Calculated properties

compound & case & theory & remark & result \\
\hline
amorphous In-Zn mixed oxide with a molar In-to-Zn ratio of 1:3 & Zn atom (with a share of the trapped electrons; neighbours O at 1.93, 1.95 and 2.08 Å; nearest metal Zn at 2.44 Å; 1.69 Å from the defect) at an O vacancy holding one H (charge -1; as H on metal; the missing O was bonded to 4 Zn; nearest metals Zn at 1.3 Å, Zn at 1.7 Å, Zn at 1.7 Å, Zn at 2.8 Å and In at 3.3 Å) & LAK on r2SCAN geometries & such values missed their lab check; a learned potential made the glass; it may ionize in a larger cell; metals trap two of the electrons, and in HSE06 such forms are almost never as stable as charge +1; includes a lasting rearrangement of the glass; the sign means little, as η is near 1 & quadrupole coupling C_Q of ⁶⁷Zn 25.3 MHz; field-gradient asymmetry η 0.88 \\
gas-phase adduct of AlH(CH$_{3}$)$_{2}$ with SiH$_{2}$Cl$_{2}$ preceding the silylation step that forms AlH(SiHCl$_{2}$)(CH$_{3}$) and CH$_{4}$ & calculated as a singlet & ωB97X-D3(BJ) & - & entropy at 298 K and 1 bar relative to the separated reactants -152.9 J/(mol K); Al-Cl distance (additional bond between the two reactants) 2.50 Å; Al-Cl Mayer bond order (additional bond between the two reactants) 0.34; H-Si distance (additional bond between the two reactants) 2.33 Å; H-Si Mayer bond order (additional bond between the two reactants) 0.16; total Hirshfeld charge on the first reactant's atoms -0.13 e \\